Relaxed structures from a DFT study of these cases:
- rock-salt SrO with 4 Be for Sr in 16 formula units; one quasi-random cell, stress-free
- wurtzite SrO with 4 Be for Sr in 16 formula units; one quasi-random cell, stress-free
- wurtzite BeO; stress-free

They can include metastable forms, forms that only their symmetry keeps from distorting, and reference structures, such as a clean host or a free molecule. Many lattices were held, and may come from another functional. Learned potentials proposed many of the starting structures, and made any amorphous part.

A crystal, started in the rock salt structure (4 Be, 16 O and 12 Sr atoms), relaxed in r2SCAN+rVV10 with the lattice free:
32
Lattice="5.1004 4.6228 4.9348 4.8418 5.2097 -5.2622 -5.2058 5.3155 -5.5209" pbc="T T T"
Be 0.398 9.78 -9.646
Sr -0.132 10.043 -6.17
Sr -2.913 7.558 -5.996
O -0.17 7.598 -6.006
Sr 2.281 12.701 -5.937
Sr 2.362 7.68 -5.262
Sr 4.658 10.452 -5.225
O 2.164 10.264 -5.147
O -2.885 5.121 -4.595
Be 1.407 10.884 -3.941
Be -2.14 5.938 -3.44
O -2.541 7.438 -3.211
O 4.807 5.13 -3.017
Sr 4.888 7.526 -3.026
Sr 2.461 4.908 -2.941
O -0.721 5.487 -2.886
O 5.144 10.242 -2.893
O 7.009 12.178 -2.864
O 2.403 7.322 -2.776
Sr -0.484 2.911 -2.681
Sr 0.133 7.966 -2.749
Be 5.59 11.674 -2.398
O 4.952 7.37 -0.45
Sr 4.796 9.814 -0.493
O 7.171 9.788 -0.45
O 2.494 4.767 -0.342
Sr 2.507 7.251 -0.278
O 0.138 7.956 -0.323
O -0.1 2.859 -0.238
O 5.201 5.004 1.963
O 7.017 7.018 2.054
Sr 2.75 4.611 2.239

A crystal, started in the rock salt structure (4 Be, 16 O and 12 Sr atoms), relaxed in LDA with the lattice free:
32
Lattice="5.0252 4.5798 4.8648 4.7869 5.1323 -5.1777 -5.1266 5.2344 -5.4158" pbc="T T T"
Be 0.408 9.634 -9.486
Sr -0.125 9.91 -6.043
Sr -2.858 7.461 -5.863
O -0.157 7.495 -5.893
Sr 2.267 12.538 -5.803
Sr 2.339 7.576 -5.174
O 2.149 10.125 -5.055
Sr 4.612 10.306 -5.148
O -2.836 5.042 -4.51
Be 1.401 10.734 -3.847
Be -2.099 5.845 -3.355
O -2.5 7.337 -3.126
O 4.735 5.063 -2.966
Sr 4.829 7.427 -2.966
Sr 2.418 4.845 -2.882
O -0.678 5.404 -2.826
O 5.081 10.103 -2.842
O 6.937 12.022 -2.808
O 2.378 7.22 -2.719
Sr 0.131 7.846 -2.704
Sr -0.466 2.86 -2.64
Be 5.519 11.532 -2.354
Sr 4.725 9.695 -0.473
O 4.892 7.281 -0.435
O 7.064 9.676 -0.425
O 2.46 4.707 -0.319
Sr 2.475 7.161 -0.257
O 0.133 7.848 -0.313
O -0.093 2.827 -0.23
O 5.117 4.944 1.934
O 6.924 6.941 2.044
Sr 2.708 4.56 2.225

A crystal, started in the rock salt structure (4 Be, 16 O and 12 Sr atoms), loosely relaxed in PBEsol with the lattice free:
32
Lattice="5.2703 4.8858 4.9407 4.9141 5.429 -5.1281 -5.0694 5.2286 -5.484" pbc="T T T"
Be -0.868 8.823 -8.803
O -0.364 10.12 -8.124
Sr -2.267 7.87 -5.965
O 2.604 10.559 -6.028
Sr 0.127 10.299 -5.735
Sr 2.418 7.821 -5.342
Sr -0.349 5.424 -5.152
O 1.984 5.399 -5.21
O 4.906 13.019 -5.188
O -0.005 7.937 -5.048
Sr 4.801 10.62 -4.92
Sr 5.286 7.226 -2.966
O -2.224 7.05 -2.879
O 2.761 3.08 -2.808
O 2.691 7.864 -2.754
O 7.754 12.59 -2.761
O 4.702 9.689 -2.684
Sr 7.572 10.322 -2.735
Sr -0.155 2.746 -2.639
O -0.205 5.266 -2.592
Sr 2.298 5.446 -2.595
Sr 0.173 8.002 -2.634
Be 3.228 9.277 -2.33
Be -1.678 5.692 -2.222
Be 0.965 10.768 -1.577
O 2.402 10.121 -1.261
O 0.401 2.028 -0.301
Sr 7.397 7.85 -0.161
O 2.371 5.072 -0.095
O 4.973 7.613 -0.14
Sr 2.406 7.787 0.18
O 5.182 5.138 2.653

A crystal, started in the rock salt structure (4 Be, 16 O and 12 Sr atoms), loosely relaxed in PBEsol with the lattice free:
32
Lattice="5.3151 5.2086 5.0932 5.0222 5.2586 -4.8499 -4.9552 4.8979 -5.1428" pbc="T T T"
O 2.859 10.112 -5.497
Sr 0.365 10.05 -5.345
Sr 2.749 12.638 -5.171
Sr -2.151 7.547 -5.128
Sr -0.053 5.109 -4.98
O 0.2 7.552 -4.753
Sr 2.63 7.674 -4.801
O 5.103 12.455 -4.457
Be 4.573 11.999 -2.999
O 5.153 5.714 -2.871
Sr 2.946 4.98 -2.68
O 0.514 9.978 -2.699
O 3.228 12.704 -2.556
O -0.176 4.869 -2.483
O -2.016 2.808 -2.379
Sr 0.066 7.501 -2.422
O 5.243 10.686 -2.422
Sr 5.073 8.07 -2.268
O 2.491 8.196 -2.166
Be -1.59 4.287 -1.98
Be 1.789 9.595 -1.852
O 2.068 10.255 -0.416
O 2.772 5.152 -0.139
Sr 0.327 4.885 -0.023
O 0.227 2.357 0.1
O 5.257 7.7 0.128
O 7.587 10.37 0.123
Sr 2.449 7.91 0.395
Be 0.606 0.853 0.556
O 2.612 3.017 2.465
Sr 2.823 5.355 2.549
Sr 5.681 7.458 2.613

A crystal, started in the rock salt structure (4 Be, 16 O and 12 Sr atoms), loosely relaxed in PBEsol with the lattice free:
32
Lattice="5.2762 5.1214 5.2186 4.9941 5.1124 -4.9272 -4.9766 4.8128 -5.2094" pbc="T T T"
Be 2.052 10.536 -8.047
O 2.431 12.044 -7.625
O 2.277 7.519 -7.465
O 0.802 9.806 -7.288
Be 1.059 8.282 -6.882
O 0.372 7.707 -5.513
Sr -2.444 7.227 -5.349
Sr 2.564 12.266 -5.155
Sr -0.044 4.943 -5.016
Sr 2.798 7.536 -4.856
O -2.341 4.987 -4.47
O 2.831 10.027 -4.306
Be 3.379 10.666 -2.939
Sr 0.214 7.307 -2.764
Sr 2.901 4.705 -2.604
O 0.477 4.833 -2.616
O 2.716 12.064 -2.575
O 2.616 7.091 -2.478
Sr 4.93 7.662 -2.425
O 4.753 10.096 -2.366
Sr 7.255 10.302 -2.421
Be 9.326 9.531 -0.635
O -0.043 7.829 -0.464
Sr 0.204 5.075 -0.211
O 0.158 2.715 -0.06
O 7.956 9.994 0.042
O 2.639 4.989 0.119
O 5.073 7.669 0.105
Sr 2.404 7.895 0.093
Sr 5.069 5.217 0.365
Sr 5.188 7.538 2.728
O 4.664 4.939 2.847

A crystal, started in the rock salt structure (4 Be, 16 O and 12 Sr atoms), loosely relaxed in PBEsol with the lattice free:
32
Lattice="5.1671 4.9255 4.8838 5.2596 5.2499 -5.3014 -4.8624 4.9465 -5.2088" pbc="T T T"
Be 1.105 8.355 -8.555
O 0.152 9.6 -8.225
Sr 0.287 9.77 -5.686
Sr 2.835 12.314 -5.686
Sr -2.385 7.205 -5.512
O 5.248 7.925 -5.477
Sr 2.813 7.626 -5.182
O 5.636 12.96 -5.195
O 0.309 7.461 -5.05
Sr 5.31 10.28 -5.027
O 2.687 10.067 -4.834
Be 4.791 14.252 -4.826
O -1.852 5.003 -4.562
Be 1.953 10.709 -3.586
Be -1.395 5.699 -3.248
Sr 5.386 7.309 -3.055
O 7.533 12.612 -3.11
O 5.82 9.625 -2.856
O -2.051 7.076 -2.825
O 2.812 7.198 -2.77
Sr 0.46 7.776 -2.68
Sr -0.323 2.759 -2.602
Sr 2.429 4.848 -2.604
O -0.034 5.241 -2.556
Sr 5.524 10.023 -0.603
O 5.322 7.432 -0.49
Sr 2.919 7.642 -0.402
O 2.668 4.892 -0.19
O 8.315 9.783 -0.234
O 5.365 5.242 1.994
O 7.265 7.21 2.099
Sr 2.8 4.883 2.257

A crystal, started in the rock salt structure (4 Be, 16 O and 12 Sr atoms), loosely relaxed in PBEsol with the lattice free:
32
Lattice="5.3858 5.0874 5.1829 5.1491 5.1758 -5.0347 -4.9236 4.7152 -5.2714" pbc="T T T"
O 2.331 7.476 -7.529
O 0.413 9.483 -7.277
Be 1.038 8.107 -6.903
Sr -2.356 7.128 -5.415
O 0.525 7.494 -5.446
Sr 2.828 12.128 -5.284
Sr 2.978 7.481 -4.937
O -2.092 4.974 -4.483
O 2.925 9.914 -4.37
Be -1.66 5.525 -3.109
Be 3.509 10.526 -3.019
O -2.2 6.979 -2.725
Sr 0.503 7.389 -2.742
O 2.861 11.952 -2.667
Sr 3.072 4.613 -2.614
O 2.843 6.971 -2.557
Sr 5.274 7.276 -2.554
Sr -0.138 2.395 -2.491
O -0.244 5.026 -2.55
O 4.927 9.984 -2.508
Sr 7.498 10.185 -2.542
Be 9.511 9.561 -0.63
O 0.108 7.751 -0.4
O 0.203 2.654 -0.082
Sr 0.213 5.019 -0.09
Sr 5.499 10.009 -0.085
O 5.319 7.581 0.042
O 8.104 9.932 0.016
O 2.652 4.942 0.112
Sr 2.535 7.893 0.187
Sr 5.11 5.173 0.344
O 4.725 4.994 2.986

A crystal, started in the rock salt structure (4 Be, 16 O and 12 Sr atoms), loosely relaxed in PBEsol with the lattice free:
32
Lattice="5.1174 4.842 4.8047 4.9882 5.4117 -5.2444 -4.9341 5.2291 -5.3741" pbc="T T T"
O -1.915 8.364 -8.219
O 0.396 9.868 -7.989
O 2.548 8.185 -7.794
Be 1.828 9.5 -7.362
O 2.386 10.236 -6.089
Sr -2.123 7.903 -5.78
Sr 4.854 10.552 -5.353
O 5.027 12.94 -5.319
O 2.194 5.37 -5.214
Sr 2.607 7.772 -5.248
Sr -0.144 5.399 -5.074
O 0.199 7.845 -5.079
Be 4.658 13.545 -3.915
Sr 5.392 7.328 -3.047
O 4.71 9.777 -2.916
Sr 7.3 10.467 -2.879
O 2.779 7.905 -2.784
Sr 2.536 5.438 -2.694
Sr 0.062 7.933 -2.687
Sr -0.049 2.922 -2.642
O 0.217 5.322 -2.603
Be 3.264 9.378 -2.485
Be 0.95 10.801 -1.648
O 2.416 10.179 -1.381
Sr 7.475 7.74 -0.451
O 0.373 2.083 -0.308
O 5.015 7.615 -0.26
O 2.45 5.191 -0.167
Sr 2.427 7.782 -0.146
Sr 5.011 5.108 0.031
O 2.61 2.694 2.285
O 5.014 5.202 2.49

A crystal, started in the rock salt structure (4 Be, 16 O and 12 Sr atoms), loosely relaxed in PBEsol with the lattice free:
32
Lattice="5.1626 4.813 4.985 4.8431 5.1997 -5.052 -5.2857 5.3227 -5.3696" pbc="T T T"
Be -1.333 8.89 -8.817
O 2.226 10.325 -5.903
Sr -2.685 7.568 -5.516
Sr -0.247 5.224 -5.051
O 2.38 5.427 -5.113
O 4.561 7.134 -5.114
Sr 2.122 7.974 -5.122
O -0.264 7.692 -5.041
O 4.491 12.902 -5.01
Sr 4.53 10.513 -4.876
Be 3.877 5.782 -4.687
O 4.321 5.098 -3.273
O 2.635 3.066 -2.728
Sr 5.015 7.396 -2.696
Sr -0.289 8.196 -2.657
Sr 7.224 10.329 -2.689
O 2.364 7.987 -2.561
O 4.507 9.733 -2.63
O -2.293 3.057 -2.514
O -0.433 5.039 -2.483
Sr 1.987 5.418 -2.467
Be -1.88 4.519 -2.102
Be 3.06 9.355 -2.108
O 2.633 10.026 -0.783
Sr 4.811 4.888 -0.314
Sr 7.339 7.421 -0.309
O 4.956 7.44 -0.166
O 2.152 5.268 -0.098
Sr 2.17 7.879 0.164
O 4.699 5.01 1.971
O 2.513 2.733 2.364
Sr 5.24 7.191 2.439

A crystal, started in the rock salt structure (4 Be, 16 O and 12 Sr atoms), loosely relaxed in PBEsol with the lattice free:
32
Lattice="5.3286 5.202 5.2738 5.0629 5.097 -4.9022 -4.9367 4.7056 -5.1688" pbc="T T T"
Be 1.958 9.247 -7.992
O 2.225 7.734 -7.417
O 0.61 9.561 -7.155
Be 0.875 8.069 -6.651
O 0.382 7.498 -5.301
Sr -2.376 7.075 -5.076
Sr 2.774 12.309 -5.052
Sr -0.061 4.818 -4.955
Sr 2.928 7.531 -4.761
O -2.414 4.73 -4.302
O 2.946 10.057 -4.196
Be 3.531 10.64 -2.801
Sr 0.209 7.278 -2.693
Sr 2.954 4.702 -2.526
O 0.502 4.825 -2.545
O 2.776 7.101 -2.47
Sr 0.09 2.37 -2.409
Sr 5.267 7.493 -2.392
O 2.917 12.04 -2.356
Sr 7.414 10.357 -2.316
O 4.89 10.025 -2.249
O 0.108 7.818 -0.378
Sr 2.592 7.741 -0.166
Sr 0.264 5.064 -0.105
O 0.224 2.707 0
O 2.715 5.166 0.157
O 5.232 7.635 0.188
O 8.148 10.113 0.173
Sr 5.168 5.255 0.504
O 2.618 2.841 2.577
O 4.803 5.128 2.961
Be 4.444 4.537 4.376

A crystal, started in the rock salt structure (4 Be, 16 O and 12 Sr atoms), loosely relaxed in PBEsol with the lattice free:
32
Lattice="5.2038 4.6794 4.9619 4.8393 5.1932 -5.1117 -5.3366 5.3257 -5.4744" pbc="T T T"
Be -1.282 8.783 -8.795
O 2.294 10.318 -5.982
Be 3.938 5.941 -5.869
Sr -2.663 7.587 -5.764
Sr -0.386 10.17 -5.791
O 4.654 7.262 -5.351
O 2.47 5.511 -5.322
Sr 2.181 7.98 -5.196
Sr -0.206 5.236 -5.149
O -0.216 7.738 -5.118
O 4.553 12.77 -5.111
Sr 4.599 10.38 -5.024
O 2.579 2.992 -2.882
Sr 5.082 7.124 -2.936
Sr 7.12 10.163 -2.858
O 2.402 7.888 -2.671
Sr -0.295 7.962 -2.738
O 4.602 9.558 -2.749
O -2.256 3.104 -2.582
O 4.557 4.748 -2.626
O -0.384 5.101 -2.557
Sr 2.193 5.387 -2.572
Be -1.846 4.553 -2.157
Be 3.159 9.203 -2.209
O 2.744 9.908 -0.894
Sr 7.469 7.414 -0.42
O 2.267 5.182 -0.159
O 5.086 7.335 -0.225
Sr 2.158 7.833 0.119
O 2.558 2.604 2.232
Sr 5.322 7.208 2.253
O 4.655 4.955 2.739

A crystal, started in the rock salt structure (4 Be, 16 O and 12 Sr atoms), loosely relaxed in PBEsol with the lattice free:
32
Lattice="5.2646 5.3914 5.3605 5.0667 5.0527 -4.8228 -4.8109 4.599 -5.021" pbc="T T T"
Be 2.115 9.142 -7.746
O 0.738 9.973 -7.439
Sr -2.007 7.343 -4.884
Sr 2.695 7.345 -4.898
Sr 0.422 9.838 -4.921
Sr 0.006 4.896 -4.74
O 5.338 7.232 -4.523
O 0.313 7.361 -4.529
O -2.607 4.779 -4.346
O 2.822 9.771 -4.18
O 5.205 12.123 -4.113
Be 5.902 5.949 -3.868
Be 2.184 9.283 -2.822
Sr 2.96 4.887 -2.574
Be 4.657 11.71 -2.622
O -2.328 2.752 -2.492
O 0.728 9.786 -2.451
O 0.556 4.789 -2.29
Sr 0.206 7.338 -2.189
O 2.672 7.867 -2.238
O 7.661 8.118 -2.136
Sr 7.762 10.487 -2.075
O 3.354 12.463 -2.102
Sr 5.158 8.023 -2.046
O 5.324 10.431 -2.01
Sr 0.203 4.794 0.071
O 2.762 5.201 0.114
Sr 2.529 7.731 0.27
Sr 7.691 7.821 0.321
O 5.175 7.747 0.393
O 7.685 10.299 0.403
Sr 5.573 7.619 2.932

A crystal, started in the rock salt structure (4 Be, 16 O and 12 Sr atoms), loosely relaxed in PBEsol with the lattice free:
32
Lattice="5.0975 5.2981 5.1213 5.2401 5.0673 -5.0335 -4.709 4.6787 -4.8906" pbc="T T T"
Be 1.326 8.524 -8.103
O 0.993 9.778 -7.18
O 2.947 11.768 -7.176
Be 2.401 10.373 -6.657
O 2.853 9.914 -5.242
Sr 2.775 7.457 -4.997
O 5.268 7.664 -4.925
Sr 0.457 4.842 -4.809
Sr -2.208 6.98 -4.691
O 0.312 7.331 -4.571
Sr 3.069 12.274 -4.616
Sr 0.394 9.774 -4.54
O 5.641 13.587 -4.394
O 7.677 12.92 -2.653
O 5.098 10.199 -2.597
Sr 7.5 10.535 -2.569
O 2.796 7.139 -2.489
Sr 5.137 7.665 -2.456
O 0.616 4.715 -2.429
Sr 3.054 4.72 -2.388
Sr 0.354 7.204 -2.307
O 3.017 12.146 -2.245
Be 3.809 10.814 -1.909
Be 9.537 9.868 -0.492
O 3.392 10.176 -0.546
Sr 0.095 4.863 -0.073
Sr 2.784 7.97 -0.131
O 8.018 10.156 -0.077
O 2.647 4.999 0.117
O 5.308 7.605 0.209
Sr 5.228 7.574 2.772
O 4.642 5.018 3.011

A crystal, started in the rock salt structure (4 Be, 16 O and 12 Sr atoms), loosely relaxed in PBEsol with the lattice free:
32
Lattice="5.1821 4.8508 4.8735 5.1936 5.0668 -5.1002 -5.0679 4.9529 -5.0893" pbc="T T T"
Be 0.657 8.207 -8.246
O 0.029 9.43 -7.468
Sr -2.367 7.261 -5.555
Sr 2.315 7.684 -5.372
O 4.876 7.094 -5.263
O 2.823 5.215 -5.24
Sr 5.261 10.059 -5.12
Sr 2.776 12.195 -5.002
O 0.011 7.399 -4.758
O 5.346 12.51 -4.837
O -2.106 5.094 -4.442
O 2.875 9.804 -4.407
Be 3.451 9.028 -3.152
Be -1.69 5.761 -3.101
O 7.202 12.328 -2.901
Sr 5.497 6.864 -2.844
Sr 7.47 9.85 -2.834
Sr 2.767 5.096 -2.67
O 2.729 7.7 -2.653
O 4.956 9.328 -2.725
Sr -0.267 2.711 -2.594
O 2.003 2.947 -2.627
O -2.369 7.127 -2.622
O -0.351 5.259 -2.405
Sr 0.167 7.735 -2.356
Be 9.443 10.582 -0.922
Sr 5.339 9.822 -0.317
O 5.218 7.296 -0.198
Sr 2.678 7.659 -0.156
O 2.586 4.899 -0.14
Sr 5.058 4.884 0.056
O 4.602 5.105 2.693

A crystal, started in the rock salt structure (4 Be, 16 O and 12 Sr atoms), relaxed in PBEsol with the lattice free:
32
Lattice="5.1108 4.6198 4.9431 4.8463 5.1849 -5.2455 -5.2144 5.2875 -5.5095" pbc="T T T"
Be 0.409 9.766 -9.654
Sr -0.138 10.037 -6.171
O -0.156 7.609 -6.036
Sr 2.365 7.684 -5.283
O 2.163 10.269 -5.162
Sr 4.655 10.45 -5.218
O -2.887 5.138 -4.63
Be 1.396 10.882 -3.95
Be -2.142 5.955 -3.469
O -2.555 7.455 -3.224
Sr 2.484 4.928 -2.969
O 4.819 5.147 -3.028
Sr 4.892 7.532 -3.042
O -0.714 5.507 -2.928
O 5.172 10.237 -2.91
O 7.056 12.168 -2.869
O 2.407 7.325 -2.802
Sr 0.14 7.959 -2.75
Sr -0.481 2.944 -2.708
Be 5.624 11.675 -2.416
Sr 2.282 2.298 -0.505
O 4.955 7.397 -0.484
Sr 4.815 9.838 -0.507
O 7.177 9.797 -0.45
O 2.507 4.789 -0.368
Sr 7.462 7.404 -0.438
O -0.104 2.9 -0.267
Sr 2.521 7.265 -0.308
O 0.156 7.956 -0.343
O 5.196 5.021 1.934
O 7.012 7.049 2.041
Sr 2.76 4.639 2.21

A crystal, started in the wurtzite structure (4 Be, 16 O and 12 Sr atoms), loosely relaxed in PBEsol with the lattice free:
32
Lattice="6.6506 -1.2205 0.0053 -1.0745 7.2473 5.6078 1.0926 -7.2331 5.5823" pbc="T T T"
O 1.804 -1.528 1.746
Sr 3.566 -3.113 2.286
Sr 1.037 0.695 2.28
Sr 6.853 -4.159 2.905
O 5.485 -1.724 3.114
O 5.551 1.046 3.102
Be 5.181 -0.325 3.746
O 1.82 0.867 4.521
O 3.273 -3.7 4.657
Sr 4.108 5.413 4.942
Sr 3.769 2.09 4.978
O -0.611 4.928 5.091
Sr 2.311 -1.246 5.321
O 4.76 -0.227 5.271
Sr 0.362 2.438 5.406
Sr 5.191 -2.597 5.546
O 2.037 4.281 5.453
O 1.642 -5.686 5.623
O 7.058 -3.907 5.562
Be 2.502 -4.369 5.852
Be 0.738 5.156 5.888
Sr 6.147 -5.972 6.222
O 2.946 -4.032 7.34
O 3.819 2.186 7.418
O 2.774 -1.412 7.667
Sr 4.802 0.024 7.801
O 0.365 2.366 7.775
Be 3.622 -2.727 7.882
O 5.173 -2.592 8.183
Sr 0.784 -2.613 8.288
Sr 1.997 1.182 9.215
O 4.1 0.236 10.078

A crystal, started in the wurtzite structure (4 Be, 16 O and 12 Sr atoms), loosely relaxed in PBEsol with the lattice free:
32
Lattice="7.3697 0.233 -0.1458 0.0654 5.6407 5.5422 -0.3146 -6.6739 6.6222" pbc="T T T"
Sr 3.579 1.219 1.419
O 1.676 -0.221 1.503
O 4.999 -0.821 1.731
O 6.776 2.027 2.53
Sr 3.234 -2.104 2.595
Sr 7.191 -0.27 2.968
O 4.343 2.79 3.428
Be 5.631 1.893 3.531
O 5.63 0.795 4.659
O 3.895 -2.857 4.887
O 1.542 -0.214 4.869
Sr 5.358 4.719 4.935
O 0.293 4.757 4.854
Sr 3.283 1.407 5.252
Be 3.632 -4.198 5.61
O 2.17 -4.681 5.853
O 4.753 -5.2 5.997
Be 1.298 4.352 5.976
Sr 1.676 -2.249 6.104
Sr 0.131 1.172 6.208
O 1.744 2.91 6.289
Sr 5.105 -1.293 6.397
O 6.905 -2.65 6.492
Sr -0.16 -5.225 6.912
O 3.92 1.074 7.56
O 0.169 -0.058 8.231
O 2.432 -2.504 8.387
O 4.836 -1.507 9.033
Be 3.79 -2.654 9.082
Sr -0.057 -2.565 9.098
Sr 2.373 -0.085 9.066
Sr 5.597 0.884 9.215

A crystal, started in the wurtzite structure (4 Be, 16 O and 12 Sr atoms), loosely relaxed in PBEsol with the lattice free:
32
Lattice="7.3215 0.9858 0.2093 0.9842 7.472 5.078 -0.7267 -7.3228 4.8683" pbc="T T T"
Be 2.028 -0.558 0.743
Sr 4.003 -1.956 2.074
Sr 0.043 -2.417 2.267
O 1.875 -0.811 2.298
Sr 2.48 1.52 2.574
O 5.612 0.506 2.65
O 7.339 2.922 2.716
Be 6.448 1.739 3.289
O 2.38 3.799 3.461
Be 2.628 5.336 3.681
Be 3.945 -3.925 3.863
O 3.85 -2.448 4.38
O 4.852 -5.001 4.456
O -0.172 -2.581 4.902
O 6.282 1.867 4.896
Sr 5.08 -0.317 5.031
Sr 0.752 2.549 5.012
Sr 4.207 3.183 5.016
O 3.407 5.636 5.031
O 1.638 -6.459 5.099
Sr 6.86 -3.987 5.057
Sr 1.823 -1.313 5.1
O 2.856 1.059 5.052
Sr 5.856 7.71 5.209
O 6.906 5.576 5.514
Sr 6.623 1.735 7.377
O 0.954 2.589 7.446
O 4.467 3.242 7.426
O 5.093 -0.068 7.549
O 1.261 -0.955 7.557
Sr 2.897 1.096 7.643
Sr 6.711 -1.804 7.694

A crystal, started in the wurtzite structure (4 Be, 16 O and 12 Sr atoms), relaxed in PBEsol with the lattice free:
32
Lattice="8.0497 -0.0547 -0.0153 -0.0563 7.0371 5.1916 0.0381 -6.9597 5.0817" pbc="T T T"
Sr 1.891 1.192 2.137
Sr 4.099 -1.938 2.231
Sr 0.12 -2.038 2.438
O 7.651 1.854 2.585
O 6.194 -0.582 2.664
O 2.136 -0.951 2.953
Be 6.643 0.828 3.232
O 2.292 3.206 3.459
Be 4.614 -4.218 3.874
Be 2.759 4.631 3.912
O 5.385 -5.475 4.385
O 4.32 -2.85 4.543
Be 0.984 6.154 4.688
O 6.235 1.157 4.761
Sr 5.804 6.136 4.769
Sr 4.013 2.346 4.995
O 3.882 4.766 4.986
O 1.098 -6.387 5.063
Sr 7.515 -4.745 5.105
Sr 0.473 2.4 5.1
O -0.008 5.008 5.13
O 0.107 -2.404 5.233
Sr 6.065 -1.321 5.179
Sr 2.305 -1.422 5.254
O 2.253 0.909 5.669
Sr 6.187 1.317 7.259
O 4.175 2.692 7.505
O 6.334 -0.994 7.563
O 0.122 2.582 7.624
Sr 0.054 -2.532 7.72
Sr 2.158 1.272 8.033
O 1.923 -1.126 8.476

A crystal, started in the wurtzite structure (4 Be, 16 O and 12 Sr atoms), loosely relaxed in r2SCAN+rVV10 with the lattice free:
32
Lattice="7.9828 -0.0703 -0.0001 -0.0592 7.109 5.1747 0.0605 -7.013 5.0412" pbc="T T T"
Sr 1.928 1.21 2.092
Sr 4.056 -1.955 2.226
Sr 0.136 -2.06 2.452
O 6.143 -0.567 2.624
O 7.593 1.857 2.567
O 2.127 -0.924 2.972
Be 6.604 0.827 3.206
O 2.302 3.263 3.394
Be 4.574 -4.25 3.869
Be 2.742 4.686 3.861
O 5.281 -5.53 4.391
O 4.281 -2.899 4.547
O 6.213 1.151 4.737
Be 0.965 6.182 4.654
Sr 5.771 6.218 4.832
Sr 4.03 2.405 4.945
O 1.062 -6.496 5.015
O 3.827 4.837 4.961
Sr 7.454 -4.796 5.07
Sr 0.503 2.427 5.08
O 0.008 5.022 5.112
O 0.097 -2.419 5.181
Sr 5.998 -1.322 5.167
Sr 2.304 -1.421 5.299
O 2.297 0.938 5.644
Sr 6.137 1.312 7.239
O 4.18 2.754 7.475
O 6.266 -1.007 7.552
O 0.14 2.607 7.616
Sr 0.028 -2.574 7.674
Sr 2.191 1.282 8.019
O 1.915 -1.137 8.39

A crystal, started in the wurtzite structure (4 Be, 16 O and 12 Sr atoms), loosely relaxed in LDA with the lattice free:
32
Lattice="7.9174 -0.0528 -0.0079 -0.0494 7.0055 5.0903 0.0405 -6.9209 4.9722" pbc="T T T"
Sr 1.888 1.179 2.089
Sr 4.024 -1.925 2.19
Sr 0.127 -2.039 2.419
O 7.538 1.843 2.52
O 6.091 -0.572 2.575
O 2.102 -0.938 2.926
Be 6.539 0.822 3.146
O 2.261 3.204 3.36
Be 4.523 -4.187 3.817
Be 2.727 4.619 3.797
O 5.263 -5.446 4.323
O 4.236 -2.831 4.478
Be 0.977 6.104 4.577
O 6.14 1.149 4.659
Sr 5.74 6.134 4.75
O 1.066 -6.383 4.949
Sr 3.974 2.363 4.878
O 3.823 4.766 4.875
Sr 7.398 -4.712 4.983
Sr 0.474 2.396 4.995
O 0.016 4.957 5.031
O 0.091 -2.378 5.097
Sr 5.947 -1.295 5.082
Sr 2.274 -1.402 5.217
O 2.242 0.927 5.543
Sr 6.082 1.307 7.121
O 6.232 -0.978 7.436
O 4.116 2.702 7.354
O 0.129 2.562 7.501
Sr 0.033 -2.542 7.557
Sr 2.152 1.269 7.885
O 1.892 -1.119 8.244
